Computed values

Ca2TiTeO6 [C2/m] by SevenNet-l3i5 (machine-learned potential) -> bulk modulus K 147 GPa
GeSiO4 [P321] by rigid-ion Morse (force field) -> cell volume per atom 18 Å^3/atom
zinc-blende GeC [F-43m] by r²SCAN -> speed of sound (longitudinal, polycrystalline) 8.292 km s⁻¹, aggregate shear-wave velocity VS 5.241 km s⁻¹, elastic-constant Debye temperature TD 751.7 K
PbSiP2 [P3m1, trigonal] by SevenNet-l3i5+D3(BJ) (machine-learned potential) (remark: doubtful: the cell is unstable against strain in DFT) -> elastic constant C11 62.28 GPa, elastic constant C12 29.18 GPa, elastic constant C13 25.32 GPa, elastic constant C33 64.12 GPa, elastic constant C44 -7.24 GPa
Ba2SrTi3O9 [P4mm, tetragonal], biaxially strained by +1.2% in the (001) plane by GGA-PBEsol -> cell volume per atom 13 Å^3/atom
cubic barium zirconate, ε = +2.4% along [111], all other strain components zero by LDA -> energy relative to the unstrained structure 6.920 meV/atom, uniaxial stress (tension positive) 6.643 GPa
FeRhNi2 [P3m1, trigonal] by GGA-PBE -> calculated band gap 0.0 eV
α-AlF3 [R-3c] by optB88-vdW -> elastic constant C33 182.6 GPa, elastic constant C44 88.54 GPa, ν_VRH 0.000, speed of sound (longitudinal, polycrystalline) 6.391 km s⁻¹, aggregate shear-wave velocity VS 4.519 km s⁻¹, elastic-constant Debye temperature TD 661.9 K
hexagonal close-packed ruthenium, biaxially strained by +1.5% in the (0001) plane by PET-MAD-S 1.6 (machine-learned potential) (remark: without LO-TO splitting) -> maximum zone-center phonon frequency (no LO-TO splitting) 233 cm⁻¹
bismuth sulfide (Bi2S3), sheet, lattice parameters set to Bi2Se3 values by GGA-PBE -> calculated band gap 0.8 eV
yttrium niobate (YNbO4) [P-4m2, tetragonal], pressure: 5 GPa by vdW-DF (remark: doubtful) -> electron effective mass m* 0.64 m_0
bcc iron by GGA-PBEsol -> lattice constant a 2.799 Å, mass density 8.456 g/cm3, average nearest-neighbor distance ⟨dNN⟩ 2.424 Å; vs observed: a = 2.93 Å (δ, bcc), density = 7.87 g/cm³ (α)